formula  symmetry  system  functional  remark  result
W_i within the layer of freestanding monolayer WS2 (2H phase) under a biaxial compressive strain of 2%  -  -  HSE06  the same atoms are lower as another defect; not checked against measurements  binding energy of the free neutral atom to the sheet (positive if bound) 1.13 eV
NbSi2  P6_222  point defect Ti_Nb  RPBE  not checked against measurements  formation energy relative to that of Ti's most stable site (extreme Nb-rich limit, where a native defect costs no energy) 0.94 eV; formation energy relative to that of Ti's most stable site (extreme Si-rich limit, where a native defect costs no energy) 0.00 eV; formation energy relative to that of Ti's most stable site (chemical potentials midway between their two extremes) 0.00 eV
freestanding (011)-oriented ZrO2 thin film 16 cation layers thick, cut from the ferroelectric orthorhombic Pca2_1 phase  -  polar axis c, bare, faces named by its polarization as cut  r²SCAN+rVV10  not checked against measurements; the film left that phase as it relaxed, and what it became depends on the search  mean bond length of O bound to 3 cations (at the polarization's positive face) 2.16 Å; mean Bader charge of O bound to 3 cations (at the polarization's positive face) -1.32 e
interfacial Al at coincident Cu(111)/w-AlN(000-1) (N-terminated)  -  one solute atom per 0.72 nm², matched at 13:9 surface cells, rotated by 13.9°, AlN strained by -2.2% and -2.2%  r2SCAN  not checked against measurements; an idealized interface, with no sites tried inside the AlN  segregation energy from a substitutional site in bulk Cu (negative if bound) (most stable site) -0.94 eV
single O atom inserted into amorphous Ru70Ta30  -  in one cell, at the highest saddle of the easiest endless path, with nearby atoms Ta 1.96, Ta 1.97, Ru 2.12 Å away, without zero-point energy  r2SCAN  not checked against measurements; for H in metallic glasses such barriers are mostly above the measured ones; a learned potential made the glass  activation energy of permeation (per atom, from triplet O2 gas) -0.74 eV; activation energy of diffusion 1.68 eV
ZnO(0001) (wurtzite, hydroxylated, 5.6 bridging OH/nm²)  -  surface O atom (bonded to H and 2 Zn; accepting an H bond from N; 0.3 Å above the adsorbate-free surface's top heavy atom; one of 2 alike) beside intact adsorbed aniline, coverage 0.92 per nm²  r²SCAN on r²SCAN+rVV10 geometries  the slab has an unscreened polarization field; a bond of the surface opens  Bader charge of O (ground state) -1.27 e; Bader charge of O (with the core hole, counting its charge) -0.83 e
intermediate in the aqueous cleavage of the Si-Sb bond of SiH2(OH)-SbH2 (a cluster model of antimony-doped silicon) by water  -  3 further explicit waters, in pure water, direct path with no adduct; at this point: with the bond broken and a new group on the center  B3LYP-D4/C-PCM  -  Si-Sb distance (bond to the leaving group) 4.393 Å
MoCp(CO)(NO) adsorbed on Mo(321)  -  -  optB88-vdW//rev-vdW-DF2  the same calculation in rev-vdW-DF2 missed its lab check; some starts fell apart, so it may be short-lived  formation energy (against Mo(s), CH4(g), H2O(g), NH3(g) and H2(g)) 4.66 eV